Formula & Space group & Case & Functional & Remark & Result \\
\hline
elementary step *SiF3I → *SiF3 + *I on tetragonal-phase MoSi2(110) with mixed Mo/Si termination & - & - & RPBE//rev-vdW-DF2 & not checked against measurements & reaction energy at infinite separation of the adsorbed species -1.33 eV \\
the aqueous equilibrium [Hf(OH)4(H2O)2] + C2H4O2 ⇌ [Hf(C2H3O2)(OH)3(H2O)2] + H2O & - & ligand, in any protonation state: acetate & DLPNO-CCSD(T)/CBS//B3LYP-D4 plus ωB97M-V/SMD solvation with no outer waters & not checked against measurements, and ωB97M-V/SMD's mean absolute error on binding constants is 8.1 log units & log10 equilibrium constant (25 °C) 5.0 \\
α-cristobalite SiO2(101) with 4.9 single silanols per nm² & - & B atom (in BClH2N; bonded to N and Cl, and to O of the surface) of the adsorbed product of the step O-BCl2* + NH3 → O-BCl(NH2)* + HCl (earlier: BCl3 binds at O-H and loses Cl as HCl), coverage 0.61 per nm² & r²SCAN+rVV10 & the product may have lower forms & bond distance R(B–N) 1.40 Å; bond distance R(B–Cl) 1.79 Å; bond length between adsorbate B and surface O 1.34 Å; vertical distance above the highest heavy atom of the adsorbate-free surface 0.8 Å \\
amorphous InGaZnO4 & - & O atom (neighbours Ga at 1.86 Å (which has 4 O), Zn at 1.95 Å (4 O), In at 2.10 Å (5 O)), defect-free quenched configuration #1, spectral broadening 1 eV, measured ZnO peak used as the energy calibration standard & r²SCAN with a full core hole & such values missed their lab check; a learned potential made the glass & O K-edge absorption onset at a cross section of 0.25 Mb 531.65 eV; O K-edge XAS centroid (528–548 eV) 538.67 eV; E_peak (O K-edge XAS, peak 1 of 3) 534.5 eV; position of the 2nd of 3 oxygen K-edge absorption peaks 537.6 eV; O K-edge XANES peak position (peak 3 of 3) 541.3 eV \\
clean (0001) facet of Co & - & reaction [C5H14NSi]* + MoO2Cl2 → Cl* + [C5H14NSi]MoO2Cl* at a full inhibitor layer of (dimethylamino)trimethylsilane (bound by SiMe3(NMe2) → SiC5H14N* + ½ H2; 2.0 per nm²), cell footprint 1.47 nm², gas pressure set to 10 Pa & transition-state theory on optB88-vdW//r²SCAN+rVV10 & not checked against measurements; an upper limit; with estimated vibrations & log10 of the reaction probability per impingement at T = 400 °C 0.0 \\
wurtzite AlN with Y on 33.3% of the cation sites & - & (0001) film at -3% biaxial strain, one quasi-random Al32Y16N48 cell & r²SCAN+rVV10 & - & average QTAIM atomic charge of Al 2.49 e; average QTAIM atomic charge of Y 1.94 e; average QTAIM atomic charge of N -2.30 e \\
gas-phase reaction Al(CH3)3 + SiH3NHSiH3 → Al(N(SiH3)2)(CH3)2 + CH4 & - & second reactant: a molecular model of an imide bridge; surface modeled: silicon nitride & CCSD(T)//ωB97X-D3(BJ) & not checked against measurements & ΔH‡(298 K) relative to separated reactants on the singlet surface 12.6 kJ mol⁻¹ \\
amorphous In-Ga-Zn oxide (In:Ga:Zn = 5:1:6) & - & O atom (bonded to 4 Zn; 3.12 Å from the defect) at interstitial H (charge +1; as a hydroxyl; nearest metals Zn at 2.6 Å, Zn at 2.6 Å, In at 2.6 Å, Zn at 2.8 Å and Zn at 2.8 Å) & DFT-r2SCAN & not checked against measurements; a learned potential made the glass; includes a lasting rearrangement of the glass; without the cell's charged background, about 0.2 eV higher per unit of positive charge; with the core hole its sign may differ & initial-state contribution to the O 1s binding energy shift from the average over O atoms in the defect-free film -0.08 eV; defect-induced initial-state shift in the O 1s binding energy of the same atom 0.02 eV \\
cubic boron arsenide & - & interstitial N (N_i), q = -1, defect density 1×10²⁰ cm⁻³, without phonon-carrier scattering & r²SCAN + T-matrix and Boltzmann transport & this method missed its lab check on dopants that give free carriers; rough, as an atom is too loosely held to be harmonic & reduction in lattice thermal conductivity at 300 K 86 %; increase in thermal resistivity at 300 K 4.2 m K/kW \\
lanthanum and tantalum co-doped HfO2, monoclinic P21/c polymorph, 6.25% and 6.25% of cation sites respectively & - & fully relaxed Hf28La2Ta2O64 supercell, one special quasi-random structure & DFT-r2SCAN & not checked against measurements & ⟨ε∞⟩ 4.60 \\
clean (111) facet of Cu & - & (diisopropylamino)silane adsorbed on a full inhibitor layer of butanethiol (bound by BuSH → C4H9S* + ½ H2; 6.1 per nm²), less one molecule per cell,, cell footprint 1.48 nm², gas pressure set to 10 Pa & transition-state theory on optB88-vdW//r²SCAN+rVV10 & not checked against measurements; with estimated vibrations & log10 of the equilibrium site occupancy (fraction of sites) by the intact molecule at 250 °C, neglecting reactions -7.3 \\
Si(100)-(2×1), with one OH and one H on each dimer, and every OH on the same side of the row & - & band of the O-H stretch of OH bonded to Hf and Si (one mode per cell) at the reacting site after the step O-H* + HfCl4 → O-HfCl3* + HCl, 1.2 nm² cell & DFT-PBEsol & not checked against measurements; the product may have lower forms & infrared intensity I⊥ (per cell, field perpendicular to the surface plane) 75 km/mol \\
splitting of the silicon model compound Si(SiH3)2(OH)-SiH3 at the Si-Si bond by the HF2⁻ anion in water & - & explicit solvation by 2 further H2O, 1 mol dm⁻³ etchant, by an associative mechanism & DLPNO-CCSD(T)/CBS//B3LYP-D4 plus ωB97M-V/SMD solvation & this method missed its lab check; the change with temperature is unreliable & log10 of the Eyring rate constant per bond (s⁻¹) at 80 °C and 1 M etchant -0.4 \\
intermediate in the aqueous cleavage of the Ge-Ge bond of GeH2F-GeH3 (a cluster model of germanium) by HF & - & 3 further explicit waters, etchant at 1 mol/L, associative path; at this point: adduct & ωB97M-V/SMD//B3LYP-D4 & - & Wiberg bond index (WBI) for the Ge-Ge bond to the departing group 0.97; IAO net charge q(Ge) of the central atom 0.74 e; partial charge on the leaving germanium from intrinsic atomic orbital analysis 0.25 e \\
the reaction SiClF2* → SiF2* + Cl* on Ni/Si-terminated NiSi(010) (axes b < a < c) & - & - & optB88-vdW//rev-vdW-DF2 & not checked against measurements & reaction energy at infinite separation of the adsorbed species -0.39 eV \\
gaseous methoxo(methyl)bis(methylcyclopentadienyl)hafnium (Hf(MeCp)2Me(OMe)) & - & C atom (bonded to 3 H and Hf), isolated gas-phase molecule & r²SCAN on r²SCAN+rVV10 geometries & - & Q_Bader of C (ground state) -0.43 e; final-state Bader charge of C, including the core-hole charge -1.20 e \\
the reaction Ir(CH2CHCH2)3(g) + 6 HCHO(g) → Ir(s) + 9/2 C2H4(g) + 6 CO(g) + 9/2 H2(g) & - & - & rev-vdW-DF2 & this method missed its lab check, putting depositions too far uphill & reaction energy from total electronic energies 2.32 eV; ΔG_rxn (200 °C, each gas at 1 bar) -4.06 eV; ΔG_rxn (300 °C, each gas at 1 bar) -5.18 eV; ΔG_rxn (400 °C, each gas at 1 bar) -6.31 eV \\
single Cu atom inserted into an amorphous SiCN:H network with 21 at.% H & - & +1 charge state, Fermi level at the middle of the gap, averaged over supercells using the most stable site in each & DD-PBE0 on r²SCAN geometries & not checked against measurements; the glass is a bond-switching model; the guest binds to a flaw of the glass in some cells; the glass settled further in some cells & formation energy with μ_Cu set to the energy of an isolated Cu atom -2.33 eV \\
CoSi & P213 & free-standing 1.75 nm thick (100) film, 32 atomic layers, both faces Co/Si-terminated and cut 0.87 Å above the next Co/Si layer, 300 K, current along the more conductive in-plane <100> axis, by projection on atomic spheres & DFT-r2SCAN & magnetic here, unlike the bulk, perhaps spuriously; functionals differ widely on its moments & layer-resolved ballistic conductance fraction (layer 7 from the top, Si plane) 0.5 %; layer-resolved ballistic conductance fraction (layer 8 from the top, Co plane) 5.2 %; layer-resolved ballistic conductance fraction (layer 9 from the top, Co plane) 4.8 %; layer-resolved ballistic conductance fraction (layer 10 from the top, Si plane) 0.2 %; layer-resolved ballistic conductance fraction (layer 11 from the top, Si plane) 0.2 %; layer-resolved ballistic conductance fraction (layer 12 from the top, Co plane) 3.5 % \\
TiSi(210) surface reaction HCN* → CN* + H* (Si-terminated slab, cell edges b < c < a) & - & - & r²SCAN+rVV10//rev-vdW-DF2 & not checked against measurements & reaction energy at infinite separation of the adsorbed species 0.35 eV \\
electron-induced heterolytic cleavage TaH2 → TaH⁺ + H⁻ in the gas phase & - & - & PBE0-D3(BJ)//ωB97X-D3(BJ) & not checked against measurements; a ground state's spin is unsure & thermochemical reaction threshold ΔE(0 K) 9.47 eV \\
zinc-blende aluminum arsenide & - & Bi substitutional on As (Bi_As) & r²SCAN with HSE06 band edges & a further charge may be stable & only stable charge state 0.00 e \\
zinc-blende gallium(III) arsenide & - & interstitial N (N_i), charge -1, atom: Ga with 1 N at 1.91 Å and 4 As at 2.42 to 2.69 Å, 1.9 Å from the defect & r²SCAN ΔSCF & such values missed their lab check, which had only other elements; one k-point can split like atoms by about 0.3 eV & Ga 2p core-level shift (CLS) referenced to the ideal bulk crystal -0.50 eV; Ga 2p BE shift due to initial-state effects, relative to the perfect lattice -0.63 eV; final-state term of the Ga 2p CLS (referenced to the defect-free bulk) 0.13 eV \\
sinoite (disilicon dinitride oxide) & - & F–vacancy defect pair (F_O–V_O), charge state +1, C1 symmetry, close to Cs & HSE06 at r²SCAN's lattice & - & interatomic distance d_F–Si from the defect F, averaged over 2 adjacent Si atoms 1.789 Å \\
clean TiN(100) surface & - & C atom (bonded to 3 H and C; one of 4 alike) of intact adsorbed SiH3(NiPr2), at a coverage of 0.86/nm² & r²SCAN ΔSCF on r²SCAN+rVV10 geometries & its lab check passed, but had no case like this; the hole is probably overscreened in this small cell; a charge-transfer final state, so the main line may lie higher & C 1s binding energy (referenced to the Fermi level, calibrated to one measured line) 286.26 eV \\
uncovered (0001) face of ruthenium & - & band of the Ru-O stretch of O bonded to Mo and Ru (mixed with the skeletal bend at Mo bonded to Cl, two O and three Ru; Mo-Cl stretch of Cl bonded to Mo; the higher in wavenumber of 2 such; one mode per cell) at the reacting site after the step MoO2Cl2 → MoO2Cl* + Cl*, supercell cross-section 1.0 nm² & r²SCAN+rVV10 & such values missed their lab check in r2SCAN+rVV10; the product may have lower forms & harmonic vibrational frequency 433 1/cm \\
amorphous Ga-Zn oxide (Ga:Zn = 1:1) & - & O atom (bonded to 2 Ga and 1 Zn; 2.84 Å from the defect) at an O vacancy holding one H (charge +1; as H on metal; the missing O was bonded to 2 Ga and 2 Zn; nearest metals Zn at 1.8 Å, Zn at 2.0 Å, Ga at 2.5 Å, Zn at 3.0 Å and Ga at 3.0 Å) & HSE06 on r²SCAN geometries & such values missed their lab check; a learned potential made the glass & electric quadrupole coupling constant C_Q of the O-17 nucleus 4.83 MHz \\
bcc W(100) roughened by a compact island of about half a monolayer of its own atoms & - & slab cell with in-plane area A = 161 Å^2 & PBEsol + Boltzmann transport & the same calculation in r2SCAN missed its lab check; the bare face reconstructs in this cell & complement of the specularity parameter, 1 - p (0 for specular scattering) 0.804; Δρ·d per surface, thick-film limit 13.91 μΩ cm nm \\
Si0.5Ge0.5(001) 2×1 surface with spectator H adatoms away from the reaction site, its in-plane lattice fixed to that of Si (−2.0% strain) & - & reaction Si2H6(g) → SiH3* + SiH3* (dissociative adsorption) at the two atoms of one dimer (bare Si and bare Si), periodic surface cell, 2.36 nm² & r²SCAN+rVV10 & this method missed its lab check on barriers; a lower path may exist; one random arrangement of the alloy & forward reaction barrier from the adsorbed state 0.59 eV; transition state energy with respect to the isolated reactants 0.14 eV; reverse reaction barrier 2.78 eV; overall activation energy, largest rise from any state to a later one 0.59 eV \\
gaseous digermane (Ge2H6) & - & Ge atom (bonded to 3 H and Ge; one of 2 alike), isolated gas-phase molecule & PBEsol ΔSCF on r²SCAN+rVV10 geometries & a 3p hole stands in for the 3d one & EB(Ge 3d5/2) (E_vac = 0, calibrated to one experimental line) 36.38 eV; Ge 3d5/2 XPS peak shift in binding energy, referenced to Ge with 4 bonded H neighbours in GeH4 vapour -0.47 eV \\
Ru_i in amorphous Hf2Si2O5N2 & - & +2 charge state, Fermi level at the middle of the gap, averaged over supercells using the most stable site in each & HSE06 on r²SCAN geometries & not checked against measurements; a learned potential made the glass & formation energy with μ_Ru set to the energy of an isolated Ru atom -3.00 eV \\
free-standing (210) slab of antipolar orthorhombic (Pbca) Hf0.5Zr0.5O2 with 5 cation layers & - & Miller indices referred to a 10.0 × 5.2 × 5.1 Å cell, alternating Hf and Zr planes, clean surface & r²SCAN+rVV10 & not checked against measurements & surface excess stress parallel to the cell edge of length 5.06 Å (positive values indicate tension) -1.83 N/m; tension-positive surface stress at right angles to the cell's 5.06 Å side 3.60 N/m; absolute in-plane shear surface stress parallel to the 5.06 Å cell edge 0.00 N/m \\